{"formula": "MgSiO3", "sg": "C2/m", "measured": "MgSiO3 (enstatite (orthorhombic pyroxene), Pbca): density 3.198 g/cm³ (single crystal, 298 K)", "xc": "GGA-PBEsol", "unit cell dimension a [angstrom]": 10.69, "unit-cell edge length b [angstrom]": 2.801, "lattice parameter c [angstrom]": 6.327, "theoretical density [g/cm³]": 3.639, "average distance from each atom to its closest neighbor [angstrom]": 1.778, "conventional unit cell angle β [°]": 104.7}
{"formula": "FeCo2Se4", "sg": "C2/m", "xc": "GGA-PBE", "computed energy gap [eV]": 0.00}